We ran HSE06 on r2SCAN geometries on a Ga atom (bonded to 4 O at 1.81 to 1.86 Å) in amorphous indium-gallium oxide (1:1 In:Ga) (defect-free, quenched sample 6) (remark: such values missed their lab check; a learned potential made the glass) and found that its ⁷¹Ga quadrupole coupling C_Q (eQV_zz/h) is 15.8 MHz.